PBEsol ΔSCF on r2SCAN+rVV10 geometries predicts that a C atom (in C9H16HfN2; bonded to 3 H and N; one of 3 alike) of the adsorbed product of the step O-Hf(C5H5)(NMe2)2* + H → O-Hf(C5H5)(NMe2)(NMeCH2)* + H2 (earlier: HfCp(NMe2)3 binds at O-H and loses NMe2 as HNMe2) on SiO2(101) (α-cristobalite, single SiOH: 4.9 nm⁻²) (areal coverage of 0.61 per square nanometer) (remark: its lab check passed, but had no case like this; the product may have lower forms) has an E_B(C 1s) (adsorbate-free surface E_vac = 0, calibrated to one experimental line) of 291.05 eV.

PBEsol ΔSCF on r2SCAN+rVV10 geometries gives a C atom (bonded to 2 H and 2 C) of intact adsorbed butanal on pristine molybdenum (110) substrate (areal coverage of 0.89 per square nanometer) (remark: its lab check passed, but had no case like this) a C 1s core-level binding energy relative to E_F (calibrated against one experimental peak) of 285.03 eV.

RPBE ΔSCF on r2SCAN+rVV10 geometries gives a C atom (bonded to N and 2 C; 2.8 Å above the adsorbate-free surface's top heavy atom) of intact adsorbed benzotriazole on Ru(0001) with a quarter monolayer of atomic oxygen adsorbed at hcp hollows in a (2×2) arrangement (areal coverage of 0.99 per square nanometer) (remark: its lab check passed, but had no case like this) a C 1s core-level binding energy relative to E_F (calibrated against one experimental peak) of 285.68 eV.

HSE06 ΔSCF on r2SCAN+rVV10 geometries gives a C atom (in C7H9Ru; bonded to 2 H and 2 C) of the adsorbed product of the step O-H* + Ru(EtCp)2 → O-Ru(EtCp)* + EtCpH on hydroxylated α-Al2O3(0001) surface with 15.3 bridging OH groups per nm² (areal coverage of 0.73 per square nanometer) (remark: its lab check passed, but had no case like this; the product may have lower forms) an E_B(C 1s) (adsorbate-free surface E_vac = 0, calibrated to one experimental line) of 289.51 eV.